Calculated properties

| Crystal | Space group | Case | Theory | Remark | Largest single-site spin moment (m_max) [μB] |
|---|---|---|---|---|---|
| monoclinic iron(II) pyrophosphate (Fe₂P₂O₇) | C2/m | (010) facet, thickness t = 12.0 Å | HLE16 | - | 3.696 |
| orthorhombic AlF₅H₂K₂O | Cmcm | tin-for-aluminum substitution (Sn_Al), substituted fraction x = 1/4 | HISS | doubtful: differences from other cells or methods may come from unequal k-meshes, smearings or other settings | 0.273 |
| MnFe3Co | Imm2 | (010) surface, 3.5 Å film | HSE | doubtful: the result may owe much to the strain of another method's geometry | 3.981 |
| trigonal S₂Se₄Sn₂Ti | P3̄m1 | chlorine-for-selenium substitution (Cl_Se) (next to 3 Ti), substituted fraction x = 1/16 | TASK | - | 0.377 |